Calculated properties

Within r²SCAN on HSE06 geometries, Ca on Hf's site next to Ta on Hf's site in monoclinic HfO2 (P21/c) (charge 0, spin 1/2, about C1 symmetry, nucleus: Hf with 7 O at 2.03 to 2.23 Å, 3.2 Å from the atom with the most spin) (remark: this charge is never the stable one) is found to have a spin-up minus spin-down electron count in the atom's Voronoi cell of -0.003 electrons.
Within DD-PBE0 on HSE06 geometries, the (B_Si + Be_Si) complex in 4H-SiC (4H polytype, charge 0, spin 1/2, on the hexagonal site of Si and the hexagonal site of Si, about C1 symmetry, nucleus: Si with 4 C at 1.87 to 1.90 Å, 1.87 Å from the atom with the most spin) (remark: the cell is far too small for this state) is found to have a spin-up minus spin-down electron count in the atom's Voronoi cell of 0.001 electrons.
The (Si_Zr + Y_Zr) complex in monoclinic ZrO2 (P2_1/c) (charge 0, spin 1/2, about C1 symmetry, nucleus: Zr with 7 O at 2.05 to 2.22 Å, 2.19 Å from the atom with the most spin) was studied in HSE06 (remark: a lower, rearranged state exists), where its spin-up minus spin-down electron count in the atom's Voronoi cell equals -0.016 electrons, its atomic s spin population ρs (PAW sphere) equals -0.003 electrons, its integrated p spin density inside the atomic PAW sphere equals -0.001 electrons and its integrated d spin density inside the atomic PAW sphere equals -0.012 electrons.